First-principles data

With DFT-HSE06, we obtain for a Si atom (bonded to 3 O at 1.66 to 1.69 Å and 1 Hf at 2.75 Å; 1.5 Å from the defect's centre; 0.9 Å into the amorphous SiO2 from the SiO2/HfO2 interface nearest the channel's upper face) at an O vacancy (charge 0; 0.5 Å into the amorphous SiO2 from the SiO2/HfO2 interface nearest the channel's upper face) in a stack of HfO$_2$/SiO$_2$ gate stack on Si(001) (remark: one small model of the interface) a Si IAO charge (ground state) of 1.05 e.